With HSE06, we obtain for K4Mg3VF12 in Im-3m a sizes of the largest moments within atomic spheres (V) of 2.26 μB.